Simulation summary

Crystal	Symmetry	Case	Functional	Average DOS within approximately ±0.2 eV of the Fermi level [states/eV per atom]	Spin polarisation in the vicinity of the Fermi level [%]	Highest spin magnetic moment among all atomic sites [Bohr magnetons]
VSSe	P-6m2	on the lattice of NbSSe	DFT (LDA)	0.846	-28.75	0.621